Within B2GP-PLYP-D3(BJ)//ωB97X-D3(BJ), the gas-phase dissociative electron attachment e⁻ + CuCl(SMe2) → CuCl⁻ + Me2S (remark: not checked against measurements) is found to have a thermochemical threshold energy at 0 K of 0.56 eV.
the gas-phase dissociative electron attachment e⁻ + In(OH2) → In⁻ + H2O was studied in ωB97M-V//ωB97X-D3(BJ) (remark: not checked against measurements; an atom's spin-orbit lowering may be too small), where its thermochemical threshold energy at 0 K equals -0.12 eV.
the WCl2 + O⁻ channel of DEA to gaseous WOCl2 was studied in PBE0-D3(BJ)//ωB97X-D3(BJ) (remark: not checked against measurements; a ground state's spin is unsure), where its thermochemical threshold energy at 0 K equals 6.12 eV.
the gas-phase dissociative ionization e⁻ + InMe3(PMe3) → InMe3⁺ + PMe3 + 2 e⁻ was studied in B2GP-PLYP-D3(BJ)//ωB97X-D3(BJ) (remark: not checked against measurements), where its thermochemical threshold energy at 0 K equals 8.76 eV.
Within ωB97M-V//ωB97X-D3(BJ), the gas-phase dissociative electron attachment e⁻ + MoMe3 → MoMe2⁻ + CH3 (remark: not checked against measurements; a ground state's spin is unsure) is found to have a thermochemical threshold energy at 0 K of 1.98 eV.
Within PBE0-D3(BJ)//ωB97X-D3(BJ), the gas-phase ion-pair formation e⁻ + Ir(Me-amd)(C2H4)2 → Ir(Me-amd)(C2H4)⁻ + C2H4⁺ + e⁻ (Me-amd: N,N'-dimethylacetamidinato) (remark: not checked against measurements) is found to have a thermochemical threshold energy at 0 K of 11.52 eV.
the gas-phase dissociative ionization e⁻ + Si(NMe2)2(NEtMe) → Si(NMe2)2⁺ + NEtMe + 2 e⁻ was studied in PBE0-D3(BJ)//ωB97X-D3(BJ) (remark: not checked against measurements), where its thermochemical threshold energy at 0 K equals 9.35 eV.
Within ωB97M-V//ωB97X-D3(BJ), the gas-phase dissociative ionization e⁻ + (CF3)2C=CH2 → CF3CCH2⁺ + CF3 + 2 e⁻ (parent molecule: hexafluoroisobutene) is found to have a thermochemical threshold energy at 0 K of 13.72 eV.
the gas-phase dissociative ionization e⁻ + GeMeF2 → GeMeF⁺ + F + 2 e⁻ was studied in CCSD(T)//ωB97X-D3(BJ) (remark: not checked against measurements), where its thermochemical threshold energy at 0 K equals 12.97 eV.
Within CCSD(T)//ωB97X-D3(BJ), the gas-phase reaction e + FeCl3 → FeCl2 + Cl⁺ + 2e (remark: not checked against measurements) is found to have a thermochemical threshold energy at 0 K of 15.34 eV.
the gas-phase ion-pair formation e⁻ + APTES → CH3CH2OSi(CH2CH2CH2)(OCH2CH3)2⁺ (rearranged) + NH2⁻ + e⁻ (parent molecule: (3-aminopropyl)triethoxysilane) was studied in PBE0-D3(BJ)//ωB97X-D3(BJ) (remark: not checked against measurements), where its thermochemical threshold energy at 0 K equals 8.52 eV.
Within PBE0-D3(BJ)//ωB97X-D3(BJ), the gas-phase dissociative electron attachment e⁻ + Si(NH2)(OMe)2 → Si(NH2)(OMe) + OCH3⁻ (remark: not checked against measurements) is found to have a thermochemical threshold energy at 0 K of 1.37 eV.
Within r²SCAN-D4//ωB97X-D3(BJ), the gas-phase dissociative ionization e⁻ + AsHEt → AsEt + H⁺ + 2 e⁻ (remark: not checked against measurements) is found to have a thermochemical threshold energy at 0 K of 16.50 eV.
gas-phase dissociative electron capture by CF3CH2OH producing the rearrangement ion [CF3CHOH]⁻ and a free H atom (parent molecule: 2,2,2-trifluoroethanol) was studied in r²SCAN-D4//ωB97X-D3(BJ) (remark: not checked against measurements), where its thermochemical threshold energy at 0 K equals 1.57 eV.
the gas-phase dissociative ionization e⁻ + Ni(vtms)(CO)2 → Ni(vtms)(CO) + CO⁺ + 2 e⁻ (vtms: vinyltrimethylsilane) was studied in PBE0-D3(BJ)//ωB97X-D3(BJ) (remark: not checked against measurements), where its thermochemical threshold energy at 0 K equals 15.61 eV.
the gas-phase DEA reaction WO2(NH2)2 + e⁻ → WO(NH2)2⁻ + O was studied in B2GP-PLYP-D3(BJ)//ωB97X-D3(BJ) (remark: not checked against measurements), where its thermochemical threshold energy at 0 K equals 6.82 eV.
Within ωB97M-V//ωB97X-D3(BJ), the gas-phase dissociative ionization e⁻ + Al(allyl)Me2 → AlMe2⁺ + allyl + 2 e⁻ (remark: not checked against measurements) is found to have a thermochemical threshold energy at 0 K of 9.03 eV.
Within CCSD(T)//ωB97X-D3(BJ), the gas-phase electron-impact dissociative ionization Zn(OH) + e⁻ → Zn⁺ + OH + 2e⁻ (remark: not checked against measurements) is found to have a thermochemical threshold energy at 0 K of 11.22 eV.
Within PBE0-D3(BJ)//ωB97X-D3(BJ), the polar dissociation of an isolated MoCl2(CO)2 molecule to MoCl(CO)2⁺ and Cl⁻ by electron impact (remark: not checked against measurements; a ground state's spin is unsure) is found to have a thermochemical threshold energy at 0 K of 8.41 eV.
the gas-phase ion-pair formation e⁻ + SeMe(SMe) → SeMe⁺ + SMe⁻ + e⁻ was studied in r²SCAN-D4//ωB97X-D3(BJ) (remark: not checked against measurements), where its thermochemical threshold energy at 0 K equals 9.45 eV.
the gas-phase EI fragmentation pathway ZrCl(OH)3 + e⁻ → [ZrCl(OH)2]⁺ + OH + 2e⁻ was studied in r²SCAN-D4//ωB97X-D3(BJ) (remark: not checked against measurements), where its thermochemical threshold energy at 0 K equals 12.10 eV.
the gas-phase reaction e + NiBr(NH2) → Ni(NH2) + Br⁺ + 2e was studied in r²SCAN-D4//ωB97X-D3(BJ) (remark: not checked against measurements), where its thermochemical threshold energy at 0 K equals 15.71 eV.
the electron-induced cleavage of a free InCl(OH2) molecule into neutral InCl, the H2O⁺ fragment ion and 2 outgoing electrons was studied in r²SCAN-D4//ωB97X-D3(BJ) (remark: not checked against measurements), where its thermochemical threshold energy at 0 K equals 12.75 eV.
the gas-phase dissociative ionization e⁻ + TaF5(NHMe2) → TaF4(NHMe2)⁺ + F + 2 e⁻ was studied in B2GP-PLYP-D3(BJ)//ωB97X-D3(BJ) (remark: not checked against measurements), where its thermochemical threshold energy at 0 K equals 12.51 eV.